DFT results

Task: estimate the SG4 result for Hf$_{4}$SbAs (space group Cmcm, orthorhombic).
Answer: density of states within about 0.4 eV of the Fermi energy 0.592 states/eV per atom

Task: estimate the r2SCAN meta-GGA result for MgY$_{2}$Ni$_{9}$ (space group R3m, rhombohedral).
Answer: total magnetic moment per atom 0.23 Bohr magnetons per atom

Q: What does DFT-LDA give for HfZrCl$_{8}$ (space group P2, monoclinic) (remark: doubtful)?
A: The directional harmonic mean hole mass ⟨1/m$_{h}$*⟩⁻¹ is 1.817 m₀.

Task: estimate the SCAN+rVV10 result for the (1 0 0) surface of Ca$_{2}$PtO$_{4}$ (space group Pbam, orthorhombic) (8.6 Å thin film) (remark: doubtful: it includes the strain energy of another functional's geometry).
Answer: E$_{surf}$ 2.23 J m-2

Task: estimate the r2SCAN meta-GGA result for a $\mathrm{Mo_{Ta}}$ center (site 2 of 2) in LuScTa$_{2}$O$_{8}$ (space group P2, monoclinic) (1 out of 4).
Answer: lattice parameter a 4.925 angstrom, b-axis length 5.679 angstrom, unit-cell edge length c 5.181 angstrom, average distance from the dopant site to its 6 nearest neighbors 1.991 angstrom and change in cell volume per atom -0.538 %

Task: estimate the GGA-PBEsol result for Li$_{4}$MgZnCd$_{2}$As$_{4}$ (space group I-42m, tetragonal).
Answer: volumetric mass density 4.628 g/cc, avg. NN distance r$_{NN}$ 2.612 angstrom, lattice parameter a 6.137 angstrom, unit-cell edge length c 12.23 angstrom, average distance d$_{avg}$ from Mg to the 4 nearest atoms 2.656 angstrom and average distance d$_{avg}$ from Zn to the 4 nearest atoms 2.564 angstrom

Q: What does r²SCAN+rVV10 give for a freestanding sheet of Ag$_{2}$WSe$_{4}$?
A: The CBM depth below vacuum is 3.99 eV.

Q: What does r²SCAN+rVV10+SOC give for Ta$_{3}$Al$_{2}$C (space group P4$_{1}$32, cubic)?
A: The heat of formation is -0.55 eV/atom.

Task: estimate the HSE06 hybrid DFT result for Pt2CoNiAl6 (space group Pm).
Answer: theoretical energy band gap 0.00 eV

Q: What does r2SCAN meta-GGA give for a neutral $\mathrm{v_{Te}}$ center (next to 1 Mn and 2 Ti) in a sheet of Ti$_{2}$MnTe$_{6}$ (27 atoms per supercell, pure elements as reference) (remark: doubtful: it includes the strain energy of another functional's geometry)?
A: The E$_{form}$ is 1.47 eV.

Q: What does GGA-PBEsol give for the (0 0 1) surface of RuPt$_{2}$ (space group I4/mmm, tetragonal) (5.8 Å thin film)?
A: The E$_{surf}$ is 2.01 J m-2.

Task: estimate the HSE06 hybrid DFT result for Eu2GeAs2 (space group Cmc21).
Answer: total magnetic moment per atom 2.80 Bohr magnetons per atom

Q: What does r2SCAN meta-GGA give for a $\mathrm{Pb_{In}}$ center in InAu$_{2}$Sb (space group Pmmn, orthorhombic) (12.5% Pb substitution)?
A: The lattice parameter a is 4.402 angstrom, the b-axis length is 5.574 angstrom, the unit-cell edge length c is 7.558 angstrom, the average distance from the dopant site to its 6 nearest neighbors is 2.982 angstrom and the change in cell volume per atom is 0.935 %.

Task: estimate the mTASK result for the (110) surface of Hf2MoPd (space group Fm-3m) (6.9 Å film).
Answer: electron work function 3.68 eV

Q: What does PET-MAD-S 1.6+D3(BJ) (machine-learned potential) give for Po2Bi2S (space group R-3m)?
A: The Voigt–Reuss–Hill shear modulus is 18.23 GPa, the polycrystalline Young's modulus (Hill) is 46.77 GPa, the single-crystal elastic constant C11 is 69.96 GPa, the single-crystal elastic constant C12 is 23.89 GPa, the single-crystal elastic constant C13 is 27.92 GPa and the single-crystal elastic constant C33 is 37.81 GPa.

Q: What does evGW@r²SCAN give for In2GaAl3As6 (space group P31m)?
A: The theoretical max. energy gap near E$_{F}$ is 1.664 eV and the theoretical energy gap between occupied and unoccupied states is 1.664 eV.

Task: estimate the r²SCAN+SOC result for the (1 1 0) surface of WN (space group Pm-3m, cubic) (6.7 Å thin film).
Answer: electron work function 3.65 eV
As measured, WN (phase not stated) has a work function of 5 eV (capacitor top electrode material).

Q: What does r2SCAN meta-GGA give for the (1 0 0) surface of WGe$_{2}$ (space group Pnma, orthorhombic) (9.5 Å thin film)?
A: The avg. NN distance r$_{NN}$ is 2.584 angstrom, the height difference between the highest and lowest nuclei in the film is 8.501 angstrom and the shortest nearest-neighbor distance is 2.552 angstrom.

Task: estimate the HISS result for a $\mathrm{Sc_{Ga}}$ center (site 2 of 2) in SrGa$_{4}$O$_{7}$ (space group C2/c, monoclinic) (1 out of 8).
Answer: theoretical max. energy gap near E$_{F}$ 5.444 eV and theoretical energy gap between occupied and unoccupied states 5.444 eV

Q: What does GGA-PBEsol give for a (001) surface slab of Mn$_{3}$Co$_{2}$ (~9 Å thick ({11-21} of the parent hexagonal lattice), outermost Co replaced by Ir) (remark: doubtful)?
A: The density of states within about 0.2 eV of the Fermi energy is 1.278 states/eV per atom, the spin polarisation in the vicinity of the Fermi level is 4.08 % and the largest local magnetic moment (spin contribution) is 2.992 μ_B.

Task: estimate the r2SCAN meta-GGA result for MnFe4Co3 (space group R-3m).
Answer: density of states within about 0.4 eV of the Fermi energy 0.459 states/eV per atom, spin polarisation in the vicinity of the Fermi level -28.32 % and largest local magnetic moment (spin contribution) 3.217 μ_B

Task: estimate the HSE06 hybrid DFT result for Ag$_{2}$B$_{2}$MnO$_{6}$ (space group R-3, rhombohedral).
Answer: theoretical max. energy gap near E$_{F}$ 2.614 eV, theoretical energy gap between occupied and unoccupied states 2.614 eV and largest local magnetic moment (spin contribution) 2.986 μ_B

Task: estimate the GGA-PBEsol result for the (1 0 0) surface of LaIr$_{2}$B$_{2}$C (space group I4/mmm, tetragonal) (5.8 Å thin film).
Answer: electron work function 4.31 eV

Q: What does r²SCAN+rVV10 give for a $\mathrm{Ni_{Sn}}$ center in 2H-SnS$_{2}$ (1 out of 9)?
A: The substitutional energy is 1.19 eV.